First-principles data

With r²SCAN with spin–orbit coupling, we obtain for conduction electrons in ordered Hg$_{0.5}$Cd$_{0.5}$S (space group Pmn2$_1$) (remark: The undoped crystal's own electrons and holes change the coefficient by 10 μV/K or more up to 10¹⁸ per cm³ at 900 K, and the second set's often at heavier doping and lower temperature too. Those values hang on the gap, and on giving electrons and holes the same relaxation time. r2SCAN usually makes a gap too narrow. HSE06 gives these bands a gap of 1.25 eV) a maximum PF/τ at room temperature of 1.1 ×10¹⁰ W/(m K² s), a maximum PF/τ at 600 K of 3.2 ×10¹⁰ W/(m K² s) and a maximum PF/τ at 900 K of 5.8 ×10¹⁰ W/(m K² s).